First-principles data

Si(100)(2×1) with two F atoms per dimer (one on each Si), etch step (*Si)2(*SiF)Si• + XeF2(g) → (*Si)2(*SiF)SiF + XeF(g) (the dangling bond taking F from XeF2), supercell cross-section 1.18 nm² | rev-vdW-DF2//r²SCAN+rVV10 (remark: not checked against measurements) | adsorption energy ΔE_ads of the unreacted species (more negative = more strongly bound): -0.54 eV | net energy change from isolated reactants to isolated products: -2.87 eV | energy of reaction from infinitely separated reactants to surface-bound products prior to desorption: -2.98 eV | E_des of the gaseous product: 0.11 eV
amorphous SiO2 with 1.4 free OH per nm², etch step (*O)2SiF2 + HF(g) → (*O)SiF3 + *OH (HF breaking the Si-O back bond; once the site has reacted with 1 HF), at the Si that starts bonded to F at 1.58, F at 1.58, O at 1.59 and O at 1.60 Å, whose 1.60 Å bond breaks, 1.45 nm² cell | HSE06-D3(BJ)//r²SCAN+rVV10 with a CCSD(T) cluster correction (remark: not checked against measurements; one patch of a glass that a learned potential made; one site of one small amorphous model; the surface is metastable, as it has a lower form) | adsorption energy ΔE_ads of the unreacted species (more negative = more strongly bound): -0.42 eV | E(product) − E(separated reactants): -0.34 eV
clean Si(001) 2×1, reaction SiH3Cl(g) → SiH2Cl* + H* (dissociative adsorption) at neighbouring atoms of two dimers in one row (bare Ge and bare Ge), periodic surface cell, 2.36 nm² | RPBE//r²SCAN+rVV10 (remark: not checked against measurements) | E_ads of the unreacted molecule (negative = bound): 0.23 eV